Calculated properties

We ran DFT (LDA) on IrMn (space group P4/mmm) and found that its density of states within about 0.4 eV of the Fermi energy is 1.023 states/eV per atom and its maximum site-projected spin moment is 1.425 Bohr magnetons.

When orthorhombic TiNiSi (space group Pnma) (+1.2% shear strain between [010] and [001]) is calculated with DFT-r2SCAN, the density of states within about 0.4 eV of the Fermi energy is 0.478 states/eV per atom, the strain-induced change in total energy is 0.734 meV atom⁻¹ and the shear stress τ is 1.500 GPa.

We ran N12 on Mn3Ni4Pt4 (space group Immm) (remark: not the ground state) and found that its density of states within about 0.4 eV of the Fermi energy is 1.395 states/eV per atom, its spin polarization near the Fermi level is 12.71 % and its maximum site-projected spin moment is 3.091 Bohr magnetons.

When Al8IrNiPt4 (space group P2/m) is calculated with rev-vdW-DF2, the density of states within about 0.4 eV of the Fermi energy is 0.261 states/eV per atom.